DFT results

Calculations on the etch step *NbOF + *F → NbOF2(g) (the Nb is an adatom, and takes F from the terrace) on Nb(110) whose terrace holds 7.3 F atoms per nm² (1.23 nm² surface cell) with RPBE//r2SCAN+rVV10 (remark: not checked against measurements; a higher saddle may lie on the way; a structure isn't fully relaxed; its electronic state is in doubt) yield an E$_{a}$ of 0.25 eV.

Calculations on a Si vacancy near the interface of SiO2 on Si(111) (0.7 Å into the Si from interface 2, at a site bonded to 1 O + 3 Si) with r2SCAN (remark: one site in one model; not converged with the cell's size; the same calculation in HSE06 missed its lab check) yield an effective correlation energy U for defect charge q = 0 of 1.79 eV and an effective correlation energy U for defect charge q = -1 of 0.45 eV.

Calculations on Ru(EtCp)2 adsorbed on GaN(0001), with OH on three in four of the top Ga atoms and H2O on the rest (undissociated, 0.95 molecules/nm²) with RPBE-D3//r2SCAN+rVV10 (remark: not checked against measurements; the slab has an unscreened polarization field; the surface is metastable, as it has a lower form) yield an adsorption energy, defined as E(adsorbate/surface) − E(surface) − E(free adsorbate) of -0.76 eV.

Calculations on a surface Ta atom (bonded to 5 N, and to C of the adsorbate; 0.6 Å below the adsorbate-free surface's top heavy atom) beside intact adsorbed AlMe2Cl on structurally distorted (100)-oriented cubic TaN with a bare surface (at a coverage of 0.65/nm²) with r2SCAN+rVV10 (remark: the thin slab distorts; the surface is metastable, as it has a lower form) yield a minimum Ta–N bond length of 2.23 angstrom, a longest Ta–N bond length of 2.35 angstrom and a surface–adsorbate Ta–C bond length of 2.61 angstrom.

Calculations on the etch step SF4(g) → F (on 1 Si) + SF3 (on 1 C) (SF4 breaking its S-F bond) on bare 4H-SiC(11$\bar{2}$0) (1.07 nm² surface cell) with r2SCAN+rVV10 yield a ΔE$_{ZPE}$ for the reaction, from isolated reactants to product of 0.01 eV.

With r2SCAN, we obtain for In$_{2}$O$_{3}$:Pb (Ia-3, [Pb] = 4.8×10²⁰ cm⁻³, 1.56% of In sites) (ordered neutral dopant array, site with 6 oxygen neighbours, undoped r2SCAN cell, site symmetry 2) (remark: not checked against measurements; another form is close in energy, and other methods may prefer it) a shift of the Fermi level relative to the conduction band edge due to spin-orbit coupling (rigid-band undoped host, same electron count) of -0.001 eV.

Calculations on N on P's site next to a vacancy of P in zinc-blende InP in F-43m (charge +1, atom: In with 1 N at 2.18 Å and 2 P at 2.53 to 2.54 Å, 2.2 Å from the defect) with PBEsol ΔSCF on r2SCAN geometries (remark: such values missed their lab check, which had only other elements; one k-point can split like atoms by about 0.3 eV; less sure, as charge may have moved towards the hole) yield a binding-energy shift of the In 3d photoemission peak from its position in the defect-free material of 0.79 eV.

With r2SCAN, we obtain for Al substituting for Zn adjacent to N substituting for Se in zinc monoselenide (net charge 0 e) (remark: such values missed their lab check, which had only other elements) an initial-state Zn 2p core-level binding-energy shift relative to the perfect crystal, averaged over 3 atoms 2.5 Å from the defect center of -0.23 eV, an initial-state Se 3d core-level binding-energy shift relative to the perfect crystal, averaged over 3 atoms 3.0 Å from the defect center of 0.25 eV, an initial-state Se 3d core-level binding-energy shift relative to the perfect crystal, averaged over 6 atoms 4.1 Å from the defect center of -0.08 eV, an initial-state Se 3d core-level binding-energy shift relative to the perfect crystal, averaged over 2 atoms 4.8 Å from the defect center of -0.11 eV and an initial-state Zn 2p core-level binding-energy shift relative to the perfect crystal, averaged over 2 atoms 5.1 Å from the defect center of 0.14 eV.